## β-silicon nitride, C at the Si position adjacent to O at the N position, charge -2, spin 1/2, on the N site with 3 Si at a mean 1.74 Å, about C1 symmetry, nucleus: N with 1 C at 1.46 Å and 2 Si at 1.74 Å, 1.46 Å from the atom with the most spin
HSE06 results
¹⁴N isotropic hyperfine coupling constant: -2.74 MHz
axial part b of the ¹⁴N hyperfine interaction (A∥ = a_iso + 2b): 3.84 MHz
e²Qq/h (¹⁴N): -3.08 MHz
asymmetry parameter of the electric-field-gradient (EFG) tensor: 0.73
net spin within the atom's Voronoi cell: 0.076 electrons
integrated s spin density inside the atomic PAW sphere: -0.001 electrons